With r²SCAN, we obtain for Sr₂RhAl₂ (No. 166) a total magnetic moment per atom of 0.00 μB per atom.

With r²SCAN+U, we obtain for SrLaMnTiO₆ (No. 1) a total magnetic moment per atom of 0.00 μB per atom.

With r²SCAN+U, we obtain for K₂MgNiF₆ (No. 123) a total magnetic moment per atom of 0.00 μB per atom.

With r²SCAN+rVV10, we obtain for CuVP2S6 (P1) a total magnetic moment per atom of 0.20 μB per atom.

With r²SCAN, we obtain for MnNi3Al4 (P4/mmm) a total magnetic moment per atom of 0.00 μB per atom.

Calculations on Sr₅O(PO₄)₃ (No. 176) with r²SCAN yield a total magnetic moment per atom of 0.00 μB per atom.

Calculations on B2 USb with r²SCAN+rVV10 yield a total magnetic moment per atom of 1.50 μB per atom.

Calculations on MnGaIBr₄ (No. 2) with r²SCAN+U+rVV10 yield a total magnetic moment per atom of 0.00 μB per atom.

With r²SCAN+rVV10, we obtain for CsCuBr₃ (No. 20) a total magnetic moment per atom of 0.00 μB per atom.

Calculations on Li₆Zr₆HCl₁₈ (No. 1) with r²SCAN yield a total magnetic moment per atom of 0.03 μB per atom.

Calculations on YZr₂Ir₃ (No. 123) with r²SCAN yield a total magnetic moment per atom of 0.00 μB per atom.

Calculations on CsWH2F8 (P-1) with r²SCAN+U yield a total magnetic moment per atom of 0.08 μB per atom.

Calculations on Sc4MnPt5 (P4/mmm) with r²SCAN yield a total magnetic moment per atom of 0.48 μB per atom.

With r²SCAN, we obtain for La₂MnAlS₆ (No. 14) a total magnetic moment per atom of 0.00 μB per atom.

With r²SCAN, we obtain for RuPd₃Pt₁₂ (No. 123) a total magnetic moment per atom of 0.34 μB per atom.

Calculations on HfFe₂SiC (No. 63) with r²SCAN yield a total magnetic moment per atom of 0.00 μB per atom.